Calculated properties

1. monoclinic zirconia, Cl(O)–Nb(Zr), charge +1, spin 1/2, on the O site with 3 Zr at a mean 2.09 Å, about C1 symmetry, nucleus: O with 1 Nb at 2.12 Å and 3 Zr at 2.18 to 2.43 Å, 2.12 Å from the atom with the most spin: r2SCAN on HSE06 geometries ¹⁷O quadrupolar coupling constant C_Q 1.84 MHz, Voronoi spin population of the atom 0.018 electrons
2. adlayer of NiCp on Al-terminated NiAl(100), in-plane cell area 1.0 nm²: rev-vdW-DF2 Φ at 1.0 adsorbates per nm² 3.70 eV, Δq_Bader per adsorbate (mean, negative for electron gain) at 1.0 nm⁻² -1.40 e, Φ at 2.0 adsorbates per nm² 3.50 eV, Δq_Bader per adsorbate (mean, negative for electron gain) at 2.0 nm⁻² -1.44 e, Φ at 3.0 adsorbates per nm² 3.40 eV, Δq_Bader per adsorbate (mean, negative for electron gain) at 3.0 nm⁻² -1.42 e